First-principles data

Compound; Space group; Case; Method; Remark; Substitution energy [eV]
Co3NiSi8; Pmmm; Si-site Ga (Ga_Si) (next to 4 Co), 1 out of 16; LDA; doubtful: it includes the strain energy of another functional's geometry; 0.7
In3Ga5N8; P3m1; Ga-site Cd (Cd_Ga) (site 3 of 5), 1 out of 15; LDA; doubtful: it includes the strain energy of another functional's geometry; 3.3
TiCuAl4; I4/mmm; Al-site Ge (Ge_Al), 1 out of 16; PBE; doubtful: it includes the strain energy of another functional's geometry; -0.6
Ni3InBi; P-6m2; In-site Cd (Cd_In), 1 out of 6; PBE; -; 0.6
BaPtSi3; I4mm; Pt-site Co (Co_Pt), 1 out of 5; PBEsol; -; 1.4
NaCl-type SnSb; -; Sb-site Ga (Ga_Sb), 1 out of 16; revPBE; doubtful: it includes the strain energy of another functional's geometry; 0.4
ScLuAl2O6; P-3m1; O-site Cl (Cl_O) (site 1 of 3), 1 out of 18; r²SCAN; -; 6.1
Mg2Zn3O5; R3m; Zn-site Ga (Ga_Zn) (site 2 of 3), 1 out of 9; PET-OMat-S (machine-learned potential); -; 0.0
AlInGa2O6; R3; Al-site Hg (Hg_Al), 1 out of 4; r²SCAN; -; 9.6
fluorite-type NbH2; Fm-3m; H-site F (F_H), 1 out of 16; SevenNet-0 (machine-learned potential); -; -2.1
CoCdSb2S2; Pm; S-site P (P_S) (next to 2 Cd, 1 Co and 1 Sb), 1 out of 8; PET-OMat-S (machine-learned potential); -; 0.7
W3MoS8; Pmm2; S-site As (As_S) (site 1 of 4), 1 out of 16; PET-OMat-S+D3(BJ) (machine-learned potential); -; 1.7